DFT results

Sc<sub>2</sub>O<sub>2</sub>Se [I4/mmm], at 10 GPa; DFT (PBE); hole mass (harmonic mean over directions) 0.466 m_e